First-principles data

Formula & Space group & Theory & Remark & Highest-frequency Γ mode without LO–TO splitting [cm^-1] \\
\hline
Pb$_3$SnZnTe$_5$ & R3m & PET-OMat-S (machine-learned potential) & without LO-TO splitting & 135 \\
MnFe$_8$Co$_3$Pd$_4$ & P4mm & PET-OMat-S (machine-learned potential) & without LO-TO splitting & 248 \\
Ca$_2$NdRuO$_6$ & Fm$\bar{3}$m & DFT (PBEsol) & doubtful; without LO-TO splitting & 737 \\
Au$_3$VSSe$_3$ & R3m & DFT (PBEsol) & without LO-TO splitting & 367 \\